rhombohedral CdHg3S3Se (space group R3m, rhombohedral) by PET-OMAD-S (machine-learned potential) => GH 14.70 GPa, aggregate Young's modulus Y (VRH) 40.54 GPa, second-order elastic constant C11 80.99 GPa, second-order elastic constant C12 45.70 GPa, second-order elastic constant C13 40.56 GPa, second-order elastic constant C33 88.12 GPa
tetragonal KInS2 (space group I-4m2, tetragonal) by PET-OMat-S+D3(BJ) (machine-learned potential) (remark: without LO-TO splitting) => maximum zone-center phonon frequency (no LO-TO splitting) 298 cm^-1
K2SeI4 (space group I4/mmm) by DFT (r2SCAN) => minimum optical phonon frequency ω_min at the Γ point (imaginary modes negative) 31.98 cm^-1, mean electronic dielectric constant ε∞ 4.077, long-wavelength refractive index n∞ averaged over polarisation directions 2.019
orthorhombic LaZr3 (space group Pmm2, orthorhombic) by DFT (PBEsol) (remark: doubtful) => electron-phonon resistivity at 300 K 100 μΩ·cm